Simulation summary

r²SCAN+rVV10//rev-vdW-DF2 predicts that cleavage of hydrogen from surface-bound CH3NH2, with CH3NH and H both staying adsorbed, on θ-CuAl2(001) terminated by aluminum (remark: the same calculation in rev-vdW-DF2 missed its lab check) has an activation barrier from the adsorbed reactant of 0.96 eV and an energy of the transition state relative to the gas-phase reactant of -0.27 eV. r²SCAN ΔSCF on r²SCAN+rVV10 geometries gives a Cl atom (bonded to Si of the surface) of reacted Cl2 (split into Cl (on Si) and Cl (with no bond to the surface)) on Si(100)-(2×1) with every dimer capped by one NH2 and one H, the NH2 groups aligned on one side of the row (0.85 nm⁻² coverage) (remark: not checked against measurements; other products may be lower) a core-level Cl 2p3/2 binding-energy shift (relative to Cl bonded to Cl in gaseous Cl2) of -4.53 eV, an initial-state part of the Cl 2p3/2 shift (relative to Cl bonded to Cl in gaseous Cl2) of -1.95 eV and a final-state (screening) part of the Cl 2p3/2 shift (relative to Cl bonded to Cl in gaseous Cl2) of -2.58 eV. r²SCAN-D4//ωB97X-D3(BJ) gives the gas-phase dissociative ionization e⁻ + Y(OMe)2 → Y(OMe)⁺ + OCH3 + 2 e⁻ (remark: not checked against measurements) a thermochemical threshold energy at 0 K of 10.27 eV. transition-state theory on RPBE with r²SCAN+rVV10's prefactor gives an isolated Cu adatom on O-covered W(110) (0.5 ML O in threefold hollows, 2×1 structure) (remark: the same calculation in r2SCAN+rVV10 missed its lab check on barriers) a rate per path of hopping in the easiest direction (25 °C) of 2e+07 s⁻¹, a rate per path of hopping in the easiest direction (100 °C) of 2.1e+08 s⁻¹, a rate per path of hopping in the easiest direction (250 °C) of 2.9e+09 s⁻¹ and a rate per path of hopping in the easiest direction (400 °C) of 1.3e+10 s⁻¹. transition-state theory on rev-vdW-DF2//r²SCAN+rVV10 predicts that the reaction N-H* + MoCl5 → N-MoCl4* + HCl at a full inhibitor layer of pinacolborane (bound by HBpin + H* → BC6H12O2* + H2; 1.7 per nm²) on amorphous Si3N4 with 4.3 NH2 and 4.3 NH per nm² (1.16 nm² cell, gas at 10 Pa) (remark: not checked against measurements; its edge-sharing tetrahedra may be unusually reactive; one patch of a glass that a learned potential made; other bonds change too; the slab has a lower form; with estimated vibrations) has a log10 of the reverse rate constant in s⁻¹ (400 °C) of 6.1. ωB97M-V//ωB97X-D3(BJ) gives gaseous IrF4 (name: iridium tetrafluoride) a change in the anion's energy on relaxing from the neutral's geometry of -0.28 eV. RPBE + a wind-force scattering model predicts that the jump of one matrix zirconium atom into an adjacent vacant zirconium site in dizirconium silicide (Zr2Si) [I4/mcm] (2.96 Å hop along (-0.32, -0.32, 0) in fractional coordinates) (remark: the same calculation in r2SCAN missed its lab check; not relaxed in its magnetic state; its sign is often wrong in transition metals) has an electron-wind coefficient K, the wind's effective charge times the resistivity (negative if pushed along the electron flow) (current along the jump) of 269 μΩ cm. rev-vdW-DF2 gives vanadium on Mo's site beside O on S's site in free-standing monolayer 2H-MoS2 (remark: such values missed their lab check) a transition level above valence band (+1/0) of -0.24 eV, a transition level below conduction band (+1/0) of 1.96 eV, a transition level relative to the vacuum level (+1/0) of -6.40 eV, a transition level above valence band (0/-1) of 0.64 eV, a transition level below conduction band (0/-1) of 1.09 eV and a transition level relative to the vacuum level (0/-1) of -5.52 eV. LAK on r²SCAN geometries predicts that an O atom (neighbours Ga at 1.83 Å (which has 4 O), Ga at 1.90 Å (4 O), Ga at 2.06 Å (5 O); 2.39 Å from the defect) at an O vacancy holding one H (charge +1; as H on metal; the missing O was bonded to 4 Ga; nearest metals Ga at 1.8 Å, Ga at 2.1 Å, Ga at 2.2 Å, Ga at 2.3 Å and Ga at 3.4 Å) in amorphous Ga2O3 (remark: such values missed their lab check; a learned potential made the glass) has a quadrupole coupling C_Q of ¹⁷O of 6.20 MHz and a field-gradient asymmetry η of 0.26. ωB97X-D3(BJ) gives gaseous V(NH2)2⁺ (triplet, cation of: diamidovanadium) a zero-point energy of 1.360 eV, a lowest harmonic wavenumber of 128 cm-1 and a highest harmonic wavenumber of 3607 cm-1. scalar-relativistic CCSD(T) predicts that an isolated pair of neutral H and Ge atoms (lowest electronic state found, classical scattering by the repulsive part of the potential, by centre-of-mass energy) (remark: not checked against measurements) has a momentum-transfer cross section (at 100 eV) of 0.845 Å², a momentum-transfer cross section (at 300 eV) of 0.368 Å², a momentum-transfer cross section (at 1000 eV) of 0.132 Å² and a momentum-transfer cross section (at 3000 eV) of 0.0414 Å². ωB97X-D3(BJ) gives gaseous AlCl2(dmae) (name: dichloro(2-dimethylaminoethoxo)aluminium) a Hirshfeld charge on the Al atom of 0.44 e, a least positive Hirshfeld charge on one Cl atom of -0.25 e, a most positive Hirshfeld charge on one Cl atom of -0.24 e and a Hirshfeld charge on the 2-dimethylaminoethoxo ligand of 0.06 e. optB88-vdW//rev-vdW-DF2 gives I atom transfer from adsorbed CH3I to the Si-terminated NbSi2(10-12) surface, leaving CH3* (remark: the same calculation in rev-vdW-DF2 missed its lab check) an activation barrier from the adsorbed reactant of 0.68 eV and an energy of the transition state relative to the gas-phase reactant of -0.01 eV. DFT (PBEsol) predicts that Mo on Ru's site next to a vacancy of Ru in hcp Ru [P63/mmc] (in the lowest form on its migration path) (remark: a rival form or path lies close; this method missed its lab check) has a relaxation volume of -2.4 Å³. r2SCAN meta-GGA predicts that an O atom (bonded to 3 In; 3.03 Å from the defect) at an O vacancy holding one H (charge -1; as H on metal; the missing O was bonded to 3 In and 1 Ga; nearest metals In at 2.1 Å, In at 2.3 Å, Ga at 2.4 Å, In at 2.6 Å and Ga at 3.7 Å) in a-InGaZnO4 (remark: not checked against measurements; a learned potential made the glass; metals trap two of the electrons, and in HSE06 such forms are almost never as stable as charge +1; without the cell's charged background, about 0.2 eV higher per unit of positive charge; with the core hole its sign may differ) has an initial-state O 1s binding-energy shift (relative to its element's mean in the defect-free film) of -0.60 eV and an initial-state O 1s binding-energy shift (relative to the same atom without the defect) of -0.04 eV. ωB97M-V//ωB97X-D3(BJ) gives the gas-phase dissociative ionization e⁻ + FeBr2(CO) → FeBr2 + CO⁺ + 2 e⁻ (remark: not checked against measurements) a thermochemical threshold energy at 0 K of 14.71 eV. harmonic transition-state theory on rev-vdW-DF2 predicts that the surface reaction SiCl2N(C(CH3)(NCH(CH3)2))(CH(CH3)2)(ads) → SiClN(C(CH3)(NCH(CH3)2))(CH(CH3)2)(ads) + Cl(ads) on NiSi(111) with Ni/Si termination (remark: this method missed its lab check on barriers; the surface itself rearranges; the barrier may be too low, as DFT didn't follow the whole path) has a log10 of the backward rate constant in s⁻¹ (300 °C, per site at unit coverages) of 3.4. HSE06 hybrid DFT gives substitutional N on the O site in amorphous Ga-Zn-O (Ga:Zn = 1:1) (O site, d(Ga–O) = 1.83, 1.84 Å and d(Zn–O) = 1.98 Å in the defect-free cell) (remark: a learned potential made the glass; not checked against measurements, and a related check on crystals missed; the RPA puts such levels lower in energy; one site in one model) a transition level below conduction band (+1/-1) of 1.99 eV. detailed balance with unit sticking on RPBE//rev-vdW-DF2 gives the HF adsorbate on the Al/Rh-terminated RhAl(110) facet (remark: the same calculation in rev-vdW-DF2 missed its lab check on binding energies) a log10 of the desorption rate constant in s⁻¹ (200 °C) of 12.9, a log10 of the desorption rate constant in s⁻¹ (300 °C) of 12.9 and a log10 of the desorption rate constant in s⁻¹ (400 °C) of 13.0. r²SCAN+rVV10 gives antipolar orthorhombic (Pbca) ZrO2 with Si on 6.25% of the cation sites, with the dopants filling adjacent cation planes in turn, normal to the polar phase's c axis (stress-free, Zr30Si2O64 cell) a mean Bader charge of Si of 3.30 e, a mean Bader charge of Zr of 2.69 e and a mean Bader charge of O of -1.36 e. r²SCAN ΔSCF on r²SCAN+rVV10 geometries predicts that a Mo atom (in Cl4Mo; bonded to 4 Cl, and to O of the surface) of the adsorbed product of the step O-H* + MoCl5 → O-MoCl4* + HCl on hydroxylated α-Al2O3(0001) slab carrying 15.3 bridging OH groups per square nanometer of surface (0.73 nm⁻² coverage) (remark: not checked against measurements; the product may have lower forms; about the mean of a spin-split line; functionals disagree widely; less sure for a transition metal in a compound) has an initial-state part of the Mo 3d5/2 shift (relative to Mo bonded to 6 C in gaseous hexacarbonylmolybdenum) of 1.87 eV. LAK on r²SCAN geometries gives an In atom (bonded to 6 O at 2.08 to 2.33 Å) (the lower in coupling of 2 such) in amorphous In-Ga-Zn-O (In:Ga:Zn = 5:1:6) (melt-quench model no. 3, without defects) (remark: such values missed their lab check, which had only other elements; a learned potential made the glass) a quadrupole coupling C_Q of ¹¹⁵In of -237 MHz. a collision-limit estimate on CCSD(T)//PBE0-D3(BJ) gives the gas-phase reaction Se(SiMe3)2 → Se(SiMe3) + SiMe3 (remark: not checked against measurements) a log10 of an upper bound on the high-pressure rate constant in s⁻¹ (200 °C) of -18.9, a log10 of an upper bound on the high-pressure rate constant in s⁻¹ (300 °C) of -12.2 and a log10 of an upper bound on the high-pressure rate constant in s⁻¹ (400 °C) of -7.5. r²SCAN-D4//PBE0-D3(BJ) predicts that the gas-phase reaction Zn(NHtBu)2 → Zn(NH2)(NHtBu) + Me2C=CH2 (remark: not checked against measurements) has an activation enthalpy at 298 K (one step) of 254.5 kJ/mol. scalar-relativistic r²SCAN gives an isolated neutral Ca–Sc atom pair (lowest-energy electronic state found) an energy of the next electron configuration found above the lowest (1.8 Å apart) of 0.14 eV, an energy of the next electron configuration found above the lowest (2 Å apart) of 0.08 eV, an energy of the next electron configuration found above the lowest (2.2 Å apart) of 0.18 eV, an energy of the next electron configuration found above the lowest (2.4 Å apart) of 0.19 eV, an energy of the next electron configuration found above the lowest (2.6 Å apart) of 0.44 eV and an energy of the next electron configuration found above the lowest (2.8 Å apart) of 0.40 eV. r²SCAN-D4/SMD//B3LYP-D4 with no outer waters gives the aqueous conversion of [Zr(C2H5O7P2)(OH)(H2O)4] (dodecahedral, singlet, ligand bound by 3 phosphoryl O, protonated at alcohol O and phosphoryl O) to [Zr(C2H6O7P2)(OH)2(H2O)2] (octahedral, singlet, ligand bound by 2 phosphoryl O, protonated at alcohol O and phosphoryl O ×2) (balanced by liquid water; ligand, in any protonation state: 1-hydroxyethane-1,1-diphosphonate) (remark: not checked against measurements) a standard Gibbs energy change at 25 °C of -9.0 kJ/mol. r²SCAN+rVV10//rev-vdW-DF2 gives the reaction Ir(Me-amd)* + O* → Ir* + CH3NC(CH3)(O)NCH3* on Ir(111) (Me-amd: N,N'-dimethylacetamidinate) (remark: this method puts whole depositions too far uphill) a reaction energy (each species adsorbed separately) of 1.21 eV. r²SCAN+rVV10 gives the reaction O(surface) + 2 HF(g) → 2 F(surface) + H2O(g) on rearranged form of fluorinated monoclinic ZrO2(-111), with F, after replacing 2.3 O per nm² by 2 F each (1.33 nm² cell) (remark: not checked against measurements; a rebuilt layer, which a real surface needn't reach) a mean reaction energy (from zero up to this coverage) of -1.45 eV and a mean reaction energy (from 1.5 per nm² up to this coverage) of -1.76 eV. DFT (PBEsol) predicts that the band of the Ge-H stretch of GeH bonded to three Ge (one mode per cell) at the reacting site before the step GeH3(g) + H* → GeH4(g) (at a surface Ge atom) on Ge(111) covered with adsorbed H (lateral cell size 1.2 nm²) has a mean length of the stretching bonds of 1.553 Å. B2GP-PLYP-D3(BJ)//ωB97X-D3(BJ) predicts that the gas-phase reaction e + LaBr2 → LaBr + Br⁺ + 2e (remark: not checked against measurements; a ground state's spin is unsure) has a thermochemical threshold energy at 0 K of 16.33 eV. r²SCAN+rVV10 gives wurtzite GaN co-doped with Be (16.7% of cation sites) and Sn (16.7% of cation sites) (σ = 0, monodomain, single SQS configuration, Ga32Be8Sn8N48) a clamped-ion piezoelectric constant e33 of -0.77 C/m², an internal-strain part of the piezoelectric constant e33 of 1.66 C/m² and a clamped-ion elastic constant C33 of 450 GPa. transition-state theory on rev-vdW-DF2//r²SCAN+rVV10 predicts that the reaction Ge-H* + GeH4 → Ge-GeH3* + H2 on 2×1 reconstruction of the Si0.5Ge0.5 (100) surface terminated with one hydrogen per dimerized atom (1.22 nm² surface unit cell, gas-phase pressure of 10 Pa) (remark: this method missed its lab check on sticking probabilities; one random arrangement of the alloy) has a Arrhenius activation energy of the reaction from the adsorbed state (250 °C) of 1.77 eV, a log10 of the rate constant of the reaction from the adsorbed state in s⁻¹ (250 °C) of -4.8, a log10 of the reverse rate constant in s⁻¹ (250 °C) of -11.8 and a log10 of the reaction probability per collision (250 °C) of -17.9.